r²SCAN predicts that ZrNb3Mn8 (P-4m2) has a V/N of 15.1 Å3/atom. r²SCAN+rVV10 gives Bi1 Ca1 O5 P1 (P-1, no. 2) an O2 release energy of 4.72 eV per molecule and a relative mass loss Δm/m0 for the first O2 release step of 2.1 %. r²SCAN gives Lu1 Mn2 Sc1 Si2 (P21/c, no. 14) a compression modulus of 94 GPa. r²SCAN gives TiWSn2 (P21/m) a formation enthalpy of 0.19 eV per atom. r²SCAN+rVV10 gives Au1 Sb1 Sr1 (F-43m, no. 216) a shear modulus of elasticity of 14 GPa and a modulus of elasticity of 38 GPa. r²SCAN predicts that Al2 B2 Ga1 Mn4 Mo2 Zn4 (Cmmm, no. 65) has a net magnetic moment μ of 0.00 μ_B/atom. r²SCAN gives As4 Cr1 V3 Zr4 (Pm, no. 6) a shear modulus of elasticity of 91 GPa and a modulus of elasticity of 224 GPa. r²SCAN predicts that Al1 Ga1 K2 S4 (I-4, no. 82) has a shear modulus of elasticity of 14 GPa and a modulus of elasticity of 38 GPa.